Calculated properties

We ran RPA on RPBE's orbitals, for r2SCAN's lowest face on Ni2ZnSi in Fm-3m and found that its surface energy by the RPA is 1.47 J/m².

When SrHfP2 in R-3m is calculated with RPA on RPBE's orbitals, for r2SCAN's lowest face, the surface energy by the RPA is 0.73 J/m².

We ran RPA on RPBE's orbitals, for r2SCAN's lowest face on HfRaO$_{3}$ in Pm$\bar{3}$m, no. 221 and found that its surface energy by the RPA is 1.29 J/m².

We ran RPA on RPBE's orbitals, for r2SCAN+rVV10's lowest face on Pt$_{3}$Mg in Pm$\bar{3}$m, no. 221 and found that its surface energy by the RPA is 1.87 J/m².

We ran RPA on RPBE's orbitals, for r2SCAN's lowest face on delta2-MoN and found that its surface energy by the RPA is 2.31 J/m².

When InTl$_{3}$Ca$_{2}$N in R3m, no. 160 is calculated with RPA on RPBE's orbitals, for r2SCAN's lowest face, the surface energy by the RPA is 0.52 J/m².

We ran RPA on RPBE's orbitals, for r2SCAN's lowest face on Sc2GaAs in Cmcm and found that its surface energy by the RPA is 0.94 J/m².

We ran RPA on RPBE's orbitals, for r2SCAN's lowest face on TaAlCaSrO$_{6}$ in I$\bar{4}$, no. 82 and found that its surface energy by the RPA is 1.46 J/m².